Computed values

Task: estimate the PBE0-D3(BJ)//ωB97X-D3(BJ) result for the gas-phase oxidative addition of CH₄ to IrCl(CO)₂ to form IrH(CH₃)Cl(CO)₂ (remark: the same calculation in ωB97M-V missed its lab check on activation energies).
Answer: ΔH‡(298 K) relative to separated reactants on the singlet surface 33.0 kJ/mol

Task: estimate the G0W0@ωB97X-D3(BJ)//ωB97X-D3(BJ) result for gaseous CH2FCH2 (name: 2-fluoroethyl radical) (remark: not checked against measurements).
Answer: BE of occupied level 1 (levels counted from the highest, degeneracies grouped) 9.3 eV, BE of occupied level 2 (levels counted from the highest, degeneracies grouped) 13.2 eV, BE of occupied level 3 (levels counted from the highest, degeneracies grouped) 13.4 eV, BE of occupied level 4 (levels counted from the highest, degeneracies grouped) 15.0 eV, BE of occupied level 5 (levels counted from the highest, degeneracies grouped) 16.3 eV and BE of occupied level 6 (levels counted from the highest, degeneracies grouped) 16.4 eV

Task: estimate the harmonic transition-state theory on r2SCAN+rVV10//rev-vdW-DF2 result for cyclo[C(CHCH₃)CHCHCHCH]* -> cyclo[C(CHCH₂)CHCHCHCH]* + H* on Al-terminated Ni₂Al₃(101̄1) (remark: the same calculation in rev-vdW-DF2 missed its lab check on barriers).
Answer: log10 of the forward rate coefficient in s⁻¹ at 200 °C -0.6, log10 of the forward rate coefficient in s⁻¹ at 300 °C 1.8, log10 of the forward rate coefficient in s⁻¹ at 400 °C 3.5, log10 of the reverse reaction rate per site in s⁻¹ at unit coverages and 300 °C 0.1 and common logarithm of the reaction probability per molecule striking the surface from the gas at 300 °C 0.0

Task: estimate the r²SCAN result for an In atom (bonded to 6 O; 3.70 Å from the defect) at interstitial H (charge +1; as a hydroxyl; nearest metals Ga at 2.4 Å, Ga at 2.7 Å, Ga at 2.7 Å, Ga at 3.4 Å and In at 3.5 Å) in amorphous oxide with a metal composition of In:Ga:Zn = 2:3:1 (remark: such values missed their lab check, which had only other elements; a learned potential made the glass).
Answer: C_Q(¹¹⁵In) 171 MHz and asymmetry parameter of the nuclear quadrupole interaction 0.73

Task: estimate the PBEsol result for the band of the bend of OH bonded to two Zr (mixed with the rock of CH3 bonded to Si; the lower in wavenumber of 2 such; 3 modes per cell) at the reacting site after the step O-H* + SiMe3(NMe2) → O-SiMe3* + HNMe2 on hydroxylated m-ZrO₂(001) with 7.5 bridging OH/nm² (1.1 nm² cell) (remark: not checked against measurements; the product may have lower forms; less sure, as it couples to atoms that were held; rough, from few k-points).
Answer: in-plane infrared intensity Ix + Iy per cell 340 km/mol

Q: What does ωB97M(2) with measured sublimation enthalpies give for the reaction Ir(CH2CHCH2)(CO)3(g) + 17/2 O3(g) → Ir(s) + 3 CO2(g) + 3 CO(g) + 17/2 O2(g) + 5/2 H2O(g) (remark: the same calculation in ωB97M-V missed its lab check)?
A: The heat of reaction at 298 K (ΔH) is -32.71 eV.

Q: What does HSE06 on r2SCAN geometries give for an O atom (bonded to 3 In; 3.28 Å from the defect) at an O vacancy holding one H (charge +1; as H on metal; the missing O was bonded to 1 In and 2 Ga; nearest metals Ga at 1.9 Å, In at 2.3 Å, Ga at 2.8 Å, In at 3.5 Å and In at 3.6 Å) in In-Ga-O in the amorphous phase (In:Ga at. ratio 1:1) (remark: such values missed their lab check; a learned potential made the glass)?
A: The ¹⁷O quadrupolar coupling constant C_Q is -3.97 MHz.

Q: What does r²SCAN give for an In atom (bonded to 6 O; 3.63 Å from the defect) at interstitial H (charge -1; as a hydroxyl; nearest metals Ga at 2.7 Å, Zn at 2.7 Å, In at 2.8 Å, In at 3.0 Å and In at 3.2 Å) in amorphous oxide with a metal composition of In:Ga:Zn = 10:1:1 (remark: such values missed their lab check, which had only other elements; a learned potential made the glass; it may ionize in a larger cell; metals trap two of the electrons, and in HSE06 such forms are almost never as stable as charge +1; includes a lasting rearrangement of the glass; the sign means little, as η is near 1)?
A: The C_Q(¹¹⁵In) is 134 MHz and the asymmetry parameter of the nuclear quadrupole interaction is 0.95.

Q: What does PBEsol on r2SCAN+rVV10 geometries give for perovskite-type BaTiO₃ in which cerium replaces 1 of the titanium atoms in 8 formula units (stress-free, space group R3m, pseudocubic axes a ≤ b ≤ c) (remark: this method missed its lab check)?
A: The high-frequency dielectric constant along a is 5.58, the ε∞ (E ∥ b) is 5.58 and the optical dielectric constant along the c axis is 5.58.

Q: What does transition-state theory on PBEsol with r2SCAN+rVV10's prefactor give for one Zr adatom at the A step of Os(0001), the step with a square microfacet (remark: the same calculation in r2SCAN+rVV10 missed its lab check on barriers; the prefactor is assumed, and may be tenfold off)?
A: The per-path rate constant for interlayer exchange down the step at 25 °C is 9e-06 s⁻¹, the per-path rate constant for interlayer exchange down the step at 100 °C is 0.029 s⁻¹, the per-path rate constant for interlayer exchange down the step at 250 °C is 290 s⁻¹ and the per-path rate constant for interlayer exchange down the step at 400 °C is 48000 s⁻¹.

Q: What does HSE06 give for a V_N–H complex near the SiO₂/polar GaN interface (3.9 Å into the GaN from interface 1, the Ga face, (0001), of GaN against SiO2) (remark: one site in one model; a metastable level; this method missed its lab check)?
A: The Et − Ev (+1/0), GaN is 1.91 eV.

Q: What does RPBE//rev-vdW-DF2 give for SiCl₄(ads) on Si-terminated t-WSi₂(112) with preadsorbed Si (14.5 nm⁻²) (1.24 nm² cell) (remark: the same calculation in rev-vdW-DF2 missed its lab check on clean surfaces; an adsorbed state may be short-lived; the search may have missed a lower arrangement of the layer)?
A: The adsorption energy E_ads (negative = bound) is 0.24 eV and the change in adsorption energy relative to the clean surface (positive = weaker binding) is 0.02 eV.